Simulation summary

With r²SCAN+D3(BJ)-ATM, we obtain for a neutral Zr-on-Hf antisite (next to 5 S and 1 Se) in Hf3ZrS5Se3 in Cm (24-atom cell, from the pure elements) (remark: doubtful: it includes the strain energy of another functional's geometry) a ΔEf of 0.01 eV.
With DFT-LDA, we obtain for neutral S on the Sn site (next to 4 S and 2 Se) in a sheet of Sn₂SeS₃ (36-atom cell, from the pure elements) (remark: doubtful: it includes the strain energy of another functional's geometry) a ΔEf of 2.06 eV.
Calculations on the (001) surface of Co2C in Pnnm (4.2 Å film) with DFT (PBE) yield a vacuum work function of 5.06 eV.
Calculations on the (11-20) surface of Cs₄RhCuC₄ in P-3m1 (8.4 Å film) with DFT (PBEsol) yield an ionisation energy of 2.03 eV.
With DFT (PBEsol), we obtain for Ir on the Ru site in Ba₂LaRuO₆ in R-3 (14.3% Ir) (remark: doubtful) a unit-cell parameter a of 6.054 angstrom, a cell parameter along the c axis of 14.56 angstrom, a ⟨dNN⟩ (dopant site, 6-fold coordination) of 1.959 angstrom and a volume change per atom of 0.038 %.
Calculations on the (100) surface of Pt₂GeSi in Pmn2₁ (3.6 Å film) with PW91 (remark: doubtful) yield a DOS near EF (about ±0.2 eV) of 0.476 states/eV per atom.
With PET-MAD-S 1.6 (machine-learned potential), we obtain for the (001) surface of ThGe₂ (thorium digermanide) in Cmcm (4.0 Å film) a γ_surf of 0.97 J/m^2.
With DFT (PBEsol), we obtain for the (100) surface of Zn₂SeS in Pmn2₁ (3.9 Å film) a conduction band minimum below the vacuum level of 3.20 eV.
With MS2, we obtain for a sheet of ZrPtS₂Se₂ in Pm (2 layers) (remark: doubtful) a conduction band minimum below the vacuum level of 4.75 eV.
With DFT (PBE), we obtain for the (001) surface of Ru₃Ga₄ in C2/m (9.6 Å film) a DOS near EF (about ±0.2 eV) of 0.883 states/eV per atom.
With r2SCAN meta-GGA, we obtain for TaNbC₂ in R-3m (remark: doubtful: it includes the strain energy of another functional's geometry) a ΔHf of -0.72 eV atom⁻¹.
With DFT (PBEsol), we obtain for the (001) surface of GeSiO₄ in P2₁ (21.1 Å film) a γ_surf of 1.57 J/m^2.